Calculated properties

* K2Cd(SeO4)2·2H2O [P-1], (103) surface: DFT-r2SCAN surface energy σ 0.3 J/m^2
* Hf3NiGe3 [#12]: DFT-r2SCAN bulk modulus K 154 GPa